Crystal & Case & Functional & Remark & Electronic energy change of the reaction, ΔE [eV] & ΔrG at 200 °C, pi = 1 bar for every gas [eV] & ΔrG at 300 °C, pi = 1 bar for every gas [eV] & ΔrG at 400 °C, pi = 1 bar for every gas [eV] \\
\hline
reaction Mo((CH3)3CN)2(N(CH3)2)2(g) + NH3(g) → MoN(s) + 2 CH3C(CH2)CH3(g) + 4 HCN(g) + 13/2 H2(g) & - & RPBE//rev-vdW-DF2 & this method missed its lab check, putting depositions too far uphill & 7.53 & -1.21 & -2.67 & -4.13 \\
5 Ti(CH3)Cl3 (g) + 18 SiH4 (g) → Ti5Si3 (s) + 15 SiH3Cl (g) + 11 H2 (g) + 5 CH4 (g) & - & RPBE//rev-vdW-DF2 & this method missed its lab check, putting depositions too far uphill & -2.17 & -5.77 & -6.56 & -7.38 \\
the reaction Ru(cymene)(tmm)(g) + 14 HCHO(g) → Ru(s) + 7 C2H2(g) + 14 CO(g) + 17 H2(g) & cymene: p-cymene, tmm: trimethylenemethane & RPBE//rev-vdW-DF2 & this method missed its lab check, putting depositions too far uphill & 20.26 & 1.56 & -1.57 & -4.75 \\
reaction Zr(N(CH3)2)3Cp(g) + 39/8 [Al(CH3)2Cl]2(g) → ZrAl3(s) + 7/2 Al(CH3)2Cp(g) + 13/4 AlCl3(g) + 3 CH3NCH2(g) + 14 H2(g) & - & r2SCAN+rVV10//rev-vdW-DF2 & this method missed its lab check, putting depositions too far uphill & 20.17 & 7.21 & 5.08 & 2.94 \\